{"formula": "antipolar o-ZrO2 (Pbca) with 6.25% Nd cation substitution compensated by 1.56% vacancies on the O sublattice", "case": "0% biaxial strain relative to the polar phase's (001) plane, lowest-energy orientation for this phase, one Zr30Nd2O63 SQS cell", "xc": "r²SCAN+rVV10", "cell volume normalised by the number of cation sites [Å^3]": 34.37, "σ∥ (mean in-plane stress, tensile positive) [GPa]": 1.6}
{"formula": "NH2/NH-terminated β-Si3N4(0001) with 6.0 NH2 nm⁻² and 6.0 NH nm⁻²", "case": "C atom (in C9H21O3Ti; bonded to H, O and 2 C; one of 3 alike) of the adsorbed product of the step N-H* + Ti(OiPr)4 → N-Ti(OiPr)3* + iPrOH, adsorbed at a surface density of 0.67 × 10¹⁴ per cm²", "xc": "PBEsol ΔSCF on r²SCAN+rVV10 geometries", "remark": "not checked against measurements; the product may have lower forms", "core-level C 1s binding-energy shift (relative to C bonded to H, O and 2 C in gaseous Ti(OiPr)4) [eV]": -0.99}
{"formula": "reaction Ni(dmap)2* → Ni(CH3N(CH3)CHCH(CH3)O)(dmap)* + H* on Ni/Si-terminated NiSi(111)", "case": "dmap: 1-dimethylamino-2-propoxide", "xc": "rev-vdW-DF2", "remark": "this method puts whole depositions too far uphill", "reaction energy for separately adsorbed reactants and products [eV]": 0.35}
{"formula": "monoclinic HfO2", "sg": "P21/c", "case": "C on O's site next to a vacancy of O, on the O site with 4 Hf neighbours at a mean 2.20 Å and the O site with 3 Hf neighbours at a mean 2.08 Å, net spin 0 μB at charge +2 and 1 μB at charge +1, in a metastable form at charge +1", "xc": "DD-r²SCAN", "remark": "it has rearranged away from the named sites; one charge is never the lowest (negative U); one vibration describes it poorly; the host also self-traps holes; such barriers missed their lab check, and real ones can be far lower", "activation barrier for capture of a hole at charge +1, Marcus model [eV]": 2.47}